Compound; Space group; System; Theory; Remark; Result
amorphous hydrogenated silicon with 10 at.% hydrogen content (simulated as H12Si108); -; one Xe atom; r²SCAN+rVV10; "not checked against measurements; a learned potential made the glass"; "insertion energy at the most favorable site (from the gas phase, negative when bound, median across 5 cells) 0.41 eV; ZPE-corrected solution energy at the most stable site (relative to the free gas, negative if bound, median of 5 cells) 0.43 eV"
non-crystalline Ga-Zn oxide of metal composition Ga:Zn = 2:1; -; "Zn atom (bonded to 4 O; 2.46 Å from the defect) at interstitial H (charge +1; as a hydroxyl; nearest metals Ga at 2.4 Å, Zn at 2.5 Å, Ga at 2.5 Å, Ga at 2.6 Å and Zn at 3.3 Å)"; LAK on r²SCAN geometries; "such values missed their lab check; a learned potential made the glass"; QCC C_Q for Zn-67 8.7 MHz
ordered Hf0.5Zr0.5O2; Pc, No. 7; Ta_Hf–Al_Zr center, polar orthorhombic phase, Hf and Zr in alternate (001) planes, charge +1, spin 1/2, about C1 symmetry, nucleus: Ta with 7 O at 1.93 to 2.22 Å, part of the defect, 3.25 Å from the atom with the most spin; DD-PBE0 on HSE06 geometries; a lower, rearranged state exists; spin density integrated over the atom's Voronoi cell -0.003 electrons
Si diffusion along the (10-12)[1-210] symmetric tilt grain boundary in hcp Ru; -; -; PBEsol; the same calculation in r2SCAN missed its lab check; "energy of substitutional Si above the most favourable Si configuration there 0.00 eV; relative stability of the Si_Ru–V_Ru pair (energy above the most stable Si state there) 1.33 eV; Si interstitial(cy) energy relative to the Si ground-state configuration there 3.04 eV"
wurtzite gallium nitride; P63mc, No. 186; F_N–As_N center, net spin 0 μB at charge +2 and 1 μB at charge +1, in a metastable form at charge +2; HISS; "one charge is never the lowest (negative U); one vibration describes it poorly; such values missed their lab check"; "Huang-Rhys parameter for charge state +2, from the relaxed geometry of charge state +1 58; effective phonon frequency ħΩ for charge state +2 in the +2/+1 configuration coordinate diagram 25 meV; effective phonon frequency ħΩ for charge state +1 in the +2/+1 configuration coordinate diagram 29 meV; emission FWHM at 0 K for hole capture in charge state +1 0.48 eV"
Si–N bond cleavage in water of the SiON model cluster Si(OSiH3)3–NHSiH3 by HF with added HCl; -; 3 further explicit waters, etchant at 1 mol/L, its parts already together, associative path; ωB97M-V/SMD//B3LYP-D4; "this method missed its lab check; ωB97M-V's Si-N barriers are far below those from measured etch rates"; "in vacuo electronic energy contribution to the free energy of activation at 25 °C -52.4 kJ/mol; ΔΔG‡_solv (continuum model, 25 °C) 9.5 kJ/mol; ZPE correction to the activation free energy at 25 °C 16.4 kJ/mol; thermal enthalpy correction to ΔG‡ (excluding ZPE) at 25 °C -1.0 kJ/mol; entropic contribution (−TΔS‡) to the Gibbs free energy of activation at 25 °C 61.4 kJ/mol"
an N vacancy with added H near the interface of Al2O3 on GaN(0001); -; 4.1 Å into the GaN from interface 1, the Ga face, (0001), of GaN against Al2O3; r²SCAN; "one site in one model; not checked against measurements"; "energy released on binding a free H atom, with the defect in charge state +1 both before and after 1.53 eV; energy released on binding a free H atom, with the defect in charge state 0 both before and after 2.40 eV; binding energy relative to an isolated H atom with the Fermi level at the conduction band minimum of GaN (positive = bound) 2.40 eV"
Hf; P63/mmc; Cu on Hf's site at the I2 stacking fault on (0001); PBEsol on r²SCAN geometries; not checked against measurements; "E_seg at the site nearest the fault plane, negative for binding -0.104 eV; minimum segregation energy among sites near the fault, negative if attractive -0.142 eV"
dissociation of adsorbed HCOOH into COOH* and H* on Rh(211) bearing 1.7 hexafluoroacetylacetonate per nm²; -; 1.78 nm² cell, hfac: hexafluoroacetylacetonate; rev-vdW-DF2; "the layer has a lower arrangement that the search missed; the search may have missed a lower arrangement of the layer; the saddle is mainly another motion than the bond's breaking"; "d_TS(C-H), breaking bond 1.15 angstrom; imaginary frequency of the transition state (magnitude, rigid slab) 153 cm^-1; net adsorbate charge at the transition state from Bader analysis -0.12 e; ΔZPE‡ (forward) -0.08 eV"
rutile titanium dioxide; -; Co_Ti defect, net spin 2 μB at charge +1 and 1 μB at charge 0; r²SCAN; "one charge is never the lowest (negative U); the same atoms are lower as another defect; one charge would lose its carrier to a band; depends on the cell's size; such barriers missed their lab check, and real ones can be far lower"; classical electron capture barrier at charge +1 from the configuration coordinate diagram 1.20 eV
wurtzite AlN alloyed with Ca and Ti at 8.33% and 8.33% of the cation sites, respectively; -; (0001) film at +2% biaxial strain, one quasi-random Al40Ca4Ti4N48 cell, uniform polarization reversal through the layered hexagonal structure; r²SCAN+rVV10; -; "volume per cation at the transition state 19.93 Å³; (c/a)_TS 1.349; theoretical energy gap (at the transition state) 1.3 eV"
non-crystalline In-Ga oxide of metal composition In:Ga = 1:5; -; "Ga atom (bonded to 4 O; 2.54 Å from the defect) at interstitial H (charge +1; as a hydroxyl; nearest metals Ga at 2.2 Å, Ga at 2.5 Å, In at 2.6 Å, Ga at 2.8 Å and Ga at 3.0 Å)"; HSE06 on r²SCAN geometries; "such values missed their lab check; a learned potential made the glass"; ⁷¹Ga quadrupole coupling constant (C_Q) -20.8 MHz